Compound, Case, Functional, Remark, Enthalpy at 298 K relative to the separated reactants [kJ/mol]
the reactant complex of the gas-phase ligand exchange Mo((CH3)3CN)2Cl2 + BH3 → MoH((CH3)3CN)2Cl + BH2Cl, singlet, PBE0-D3(BJ)//ωB97X-D3(BJ), not checked against measurements, -137.4
reactant complex of the gas-phase abstraction Rh(Me-amd)(CO)2 + CH3 → Rh(CH3NC(CH3)NCH2)(CO)2 + CH4, "doublet; Me-amd: N,N'-dimethylacetamidinate", r2SCAN-D4//ωB97X-D3(BJ), not checked against measurements, 0.2
post-reaction complex of the ligand exchange HfF4 + GeH4 → HfHF3 + GeH3F in the gas phase, spin multiplicity 1, PBE0-D3(BJ)//ωB97X-D3(BJ), not checked against measurements, 106.6
reactant complex of the gas-phase abstraction Ru(acac)3 + CH3 → Ru(CH3C(O)CHC(CH2)O)(acac)2 + CH4, triplet; acac: acetylacetonate, PW6B95-D3(BJ)//ωB97X-D3(BJ), not checked against measurements, -9.2
product complex of the gas-phase protolysis RuCp2 + HBr → RuCpBr + CpH, spin multiplicity 1, PBE0-D3(BJ)//ωB97X-D3(BJ), not checked against measurements, 23.3
reactant complex of the gas-phase oxidative addition Cu(acac) + HCl → CuH(acac)Cl, singlet; acac: acetylacetonate, r2SCAN-D4//ωB97X-D3(BJ), not checked against measurements, -64.7
reactant adduct in the vapor-phase protolysis step BCl(OH)2 + H2O → B(OH)3 + HCl, spin multiplicity 1, ωB97M-V//ωB97X-D3(BJ), not checked against measurements, -29.2
the product complex of the gas-phase protolysis Ni(CH2CHCH2)Cp + CH3SH → Ni(CH2CHCH2)(CH3S) + CpH, singlet, r2SCAN-D4//ωB97X-D3(BJ), not checked against measurements, -2.3
an intermediate of the gas-phase ligand exchange TiCpCl3 + Al(CH3)3 → Ti(CH3)Cl3 + Al(CH3)2Cp, "singlet, with both the old and the new bonds", PW6B95-D3(BJ)//ωB97X-D3(BJ), not checked against measurements, 99.0
RhH(CO)4···O pre-reaction complex for gas-phase abstraction leading to Rh(CO)4 + OH, triplet spin state, ωB97M-V//ωB97X-D3(BJ), not checked against measurements, -45.6
the product complex of the gas-phase protolysis MoF6 + CH3C(O)OH → Mo(CH3C(O)O)F5 + HF, singlet, r2SCAN-D4//ωB97X-D3(BJ), not checked against measurements, -0.3
the reactant complex of the gas-phase oxidative addition RhCl3 + Si2H6 → Rh(SiH3)2Cl3, singlet, ωB97M-V//ωB97X-D3(BJ), not checked against measurements; a ground state's spin is unsure, -78.4
intermediate in the gas-phase protonolysis reaction PtF6 + CH3OH → Pt(CH3O)F5 + HF, "triplet, whose only reacting bonds are the old Pt-F and the new H-F", ωB97M-V//ωB97X-D3(BJ), not checked against measurements; strong spin-orbit coupling is left out, -63.6
reactant complex of the gas-phase reaction Hf(CH3O)3Cp + SiH(OSiH3)3 → HfH(CH3O)2Cp + Si(OCH3)(OSiH3)3, singlet; second reactant: a molecular model of a hydride; surface modeled: silica, PBE0-D3(BJ)//ωB97X-D3(BJ), not checked against measurements, -57.5
product complex of the gas-phase reaction CoCp2 + C6H5OH → Co(OC6H5)Cp + CpH, "doublet; second reactant: a molecular model of a phenolic hydroxyl; surface modeled: an oxidised carbon mask, or a resist", ωB97M-V//ωB97X-D3(BJ), not checked against measurements, 30.2
intermediate complex in the ligand exchange Hf(CH3)2Cl2 + Al(CH3)3 → Hf(CH3)3Cl + Al(CH3)2Cl in the gas phase, "S = 0, old bonds retained and new bonds formed, not on the reaction path", PW6B95-D3(BJ)//ωB97X-D3(BJ), not checked against measurements, -59.6
intermediate complex in the ligand exchange TaHI4 + BH3 → TaH2I3 + BH2I in the gas phase, "S = 0, new bonds formed and old bonds not yet broken", PBE0-D3(BJ)//ωB97X-D3(BJ), not checked against measurements, -98.9
reactant complex of the gas-phase oxidative addition Ir(Me-amd)(CO)2 + HI → IrH(Me-amd)I(CO)2, "singlet; Me-amd: N,N'-dimethylacetamidinate", PW6B95-D3(BJ)//ωB97X-D3(BJ), not checked against measurements, -42.9
reactant adduct in the vapor-phase protolysis step Rh(CH3O)2F4 + CH3OH → Rh(CH3O)3F3 + HF, quartet state, r2SCAN-D4//ωB97X-D3(BJ), not checked against measurements, -30.1
pre-reaction complex of the gas-phase ligand exchange GeCl(CH3)3 + Al(CH3)3 → Ge(CH3)4 + Al(CH3)2Cl, spin multiplicity 1, ωB97M-V//ωB97X-D3(BJ), not checked against measurements, -43.3
post-reaction complex of the ligand exchange TiF4 + SiCl(CH3)3 → TiClF3 + SiF(CH3)3 in the gas phase, spin multiplicity 1, r2SCAN-D4//ωB97X-D3(BJ), not checked against measurements, -47.1
intermediate complex in the ligand exchange MoOF4 + BCl3 → MoOClF3 + BCl2F in the gas phase, "S = 0, new bonds formed and old bonds not yet broken", r2SCAN-D4//ωB97X-D3(BJ), not checked against measurements, 3.9
pre-reaction complex of the gas-phase ligand exchange ScBr3 + SiF4 → ScBr2F + SiBrF3, spin multiplicity 1, PBE0-D3(BJ)//ωB97X-D3(BJ), not checked against measurements, -47.8
reactant adduct in the vapor-phase protolysis step YCl3 + HCOOH → Y(HCOO)Cl2 + HCl, spin multiplicity 1, PBE0-D3(BJ)//ωB97X-D3(BJ), not checked against measurements, -150.5
the reactant complex of the gas-phase silylation CoCl2 + Si2H6 → Co(SiH3)Cl + SiH3Cl, quartet, ωB97M-V//ωB97X-D3(BJ), not checked against measurements, -33.1
intermediate of the gas-phase ligand exchange Ni(Me-amd)2 + SiH2Cl2 → Ni(Me-amd)Cl + SiH2ClN(C(CH3)(NCH3))(CH3), "singlet, with both the old and the new bonds; Me-amd: N,N'-dimethylacetamidinate", ωB97M-V//ωB97X-D3(BJ), not checked against measurements; spin-contaminated, -57.6
the reactant complex of the gas-phase protolysis SnCl4 + (CH3)3CNH2 → Sn((CH3)3CNH)Cl3 + HCl, singlet, ωB97M-V//ωB97X-D3(BJ), not checked against measurements, -65.9
product complex of the gas-phase ligand exchange PtH(CH3)2Cp + AlH3 → PtH2(CH3)Cp + AlH2(CH3), spin multiplicity 1, PBE0-D3(BJ)//ωB97X-D3(BJ), not checked against measurements, -119.1
post-reaction complex of the ligand exchange Hf(CH3)I3 + Al(CH3)3 → Hf(CH3)2I2 + Al(CH3)2I in the gas phase, spin multiplicity 1, r2SCAN-D4//ωB97X-D3(BJ), not checked against measurements, -48.8
reactant complex of the gas-phase abstraction Ru(MeCp)2 + Cl → Ru(cyclo[C(CH2)CHCHCHCH])(MeCp) + HCl, multiplicity = 2, PW6B95-D3(BJ)//ωB97X-D3(BJ), not checked against measurements, -113.1
reactant complex of the gas-phase oxidative addition Ir(C2H4)(acac) + CH3OH → IrH(C2H4)(CH3O)(acac), singlet; acac: acetylacetonate, PBE0-D3(BJ)//ωB97X-D3(BJ), not checked against measurements, -118.7
the product complex of the gas-phase ligand exchange AlH2Cl + SiH4 → AlH3 + SiH3Cl, singlet, ωB97M-V//ωB97X-D3(BJ), not checked against measurements, 43.4